Computed values

We ran r²SCAN+rVV10 on amorphous Sn66Hf18In16 oxide (remark: a learned potential made the glass; this method failed its lab check; its conductivities tend to be low) and found that its AF thermal conductivity at 100 K is 0.423 W/m·K, its AF thermal conductivity at 150 K is 0.575 W/m·K, its AF thermal conductivity at 200 K is 0.685 W/m·K, its AF thermal conductivity at 250 K is 0.763 W/m·K, its AF thermal conductivity at 400 K is 0.887 W/m·K and its AF thermal conductivity at 500 K is 0.924 W/m·K.

When amorphous Si43Y26Zr24B7 oxide is calculated with r²SCAN+rVV10 (remark: a learned potential made the glass), the mass density (ρ) is 3.93 g/cm³.

We ran r²SCAN+rVV10 on a-In13.6Mg9.9Sn7W6.3O63.2 (remark: a learned potential made the glass; this method failed its lab check; its conductivities tend to be low) and found that its AF thermal conductivity at 600 K is 0.838 W/m·K.

When a-(Hf0.46Zr0.35Si0.19)O2 is calculated with r²SCAN+rVV10 (remark: a learned potential made the glass), the mass density (ρ) is 6.798 g/cm³, the Young's modulus is 140.272 GPa, the average cation coordination is 6.035, the average bond length d_avg is 2.059 Å and the formation energy E_f is -3.538 eV atom⁻¹.

We ran r²SCAN+rVV10 on a-Si34.8Al2.6O40.7N21.9 (remark: a learned potential made the glass) and found that its high-frequency relative permittivity (ε_∞) is 2.81 and its static relative permittivity is 5.62.

When amorphous Ta16Zr15La5Te64 oxide is calculated with r²SCAN+rVV10 (remark: a learned potential made the glass; this method failed its lab check; its conductivities tend to be low), the Allen–Feldman thermal conductivity κ_AF at 300 K is 0.548 W/m·K and the thermal diffusivity (300 K) is 0.261 mm²/s.

When amorphous antimony-tellurium (43 at.% Sb and 57 at.% Te) is calculated with r²SCAN+rVV10 (remark: a learned potential made the glass; this method failed its lab check; its conductivities tend to be low), the Allen–Feldman thermal conductivity κ_AF at 300 K is 0.160 W/m·K and the thermal diffusivity (300 K) is 0.139 mm²/s.

We ran HSE06 hybrid DFT on Nb on Sc's site in amorphous Sc2O3 (mean over sites) (remark: this method missed its lab check; a learned potential made the glass) and found that its vertical defect level above E_v, charge state 0 to +1 is 3.07 eV and its vertical charge transition level below the CBM, charge 0 to +1 is 2.42 eV.

We ran r2SCAN meta-GGA on amorphous Ta61Zr26N13 (remark: a learned potential made the glass; some cells are partly ordered; this method failed its lab check) and found that its thermal conductivity k at 300 K is 4.67 W/m·K, its κ_e at 300 K is 4.20 W/m·K and its vibrational thermal conductivity at 300 K is 0.46 W/m·K.

When amorphous germanium-arsenic-tellurium-selenium (24 at.% Ge, 30 at.% As, 26 at.% Te and 20 at.% Se) is calculated with r²SCAN+rVV10 (remark: a learned potential made the glass), the harmonic vibrational heat capacity per unit mass at 500 K is 0.276 J g⁻¹ K⁻¹ and the harmonic vibrational heat capacity per unit mass at 600 K is 0.277 J g⁻¹ K⁻¹.

When amorphous In59Zn30Ga11 oxide is calculated with r2SCAN meta-GGA (remark: a learned potential made the glass), the static relative permittivity is 15.199.

When a-(Hf0.52Ti0.26Zr0.22)O2 is calculated with r²SCAN+rVV10 (remark: a learned potential made the glass), the harmonic vibrational heat capacity per unit mass at 100 K is 0.140 J g⁻¹ K⁻¹, the harmonic vibrational heat capacity per unit mass at 150 K is 0.216 J g⁻¹ K⁻¹, the harmonic vibrational heat capacity per unit mass at 200 K is 0.277 J g⁻¹ K⁻¹, the harmonic vibrational heat capacity per unit mass at 250 K is 0.322 J g⁻¹ K⁻¹, the harmonic vibrational heat capacity per unit mass at 300 K is 0.356 J g⁻¹ K⁻¹ and the harmonic vibrational heat capacity per unit mass at 400 K is 0.398 J g⁻¹ K⁻¹.

When amorphous germanium-antimony-tellurium (31 at.% Ge, 33 at.% Sb and 36 at.% Te) is calculated with r²SCAN+rVV10 (remark: a learned potential made the glass; its conductivities tend to be high), the amorphous limit of thermal conductivity (Cahill–Pohl) at 300 K is 0.30 W/m·K, the high-temperature minimum thermal conductivity (Cahill model) is 0.31 W/m·K, the longitudinal elastic wave speed is 2.62 km/s and the v_T is 1.45 km/s.

When a-SbSe is calculated with r²SCAN+rVV10 (remark: a learned potential made the glass; this method failed its lab check; its conductivities tend to be low), the AF thermal conductivity at 100 K is 0.154 W/m·K, the AF thermal conductivity at 150 K is 0.163 W/m·K, the AF thermal conductivity at 200 K is 0.167 W/m·K, the AF thermal conductivity at 250 K is 0.169 W/m·K, the AF thermal conductivity at 400 K is 0.171 W/m·K and the AF thermal conductivity at 500 K is 0.172 W/m·K.

When a S-on-O substitution (S_{O}) in a-ZrO2 (arithmetic mean over sites) is calculated with HSE06 hybrid DFT (remark: this method failed its lab check; a learned potential made the glass), the charge-state transition level (0/2+) referenced to the VBM is 2.62 eV and the charge-state transition level (0/2+) under the CBM is 2.59 eV.

We ran r²SCAN+rVV10 on amorphous tin-germanium-tellurium (8 at.% Sn, 39 at.% Ge and 53 at.% Te) (remark: a learned potential made the glass; this method failed its lab check; its conductivities tend to be low) and found that its AF thermal conductivity at 600 K is 0.164 W/m·K.